Within MACE-MPA-0 (machine-learned potential), cubic CaTiFe₄ [#216] (remark: without LO-TO splitting) is found to have a highest phonon wavenumber at q = 0 (without LO–TO splitting) of 251 1/cm.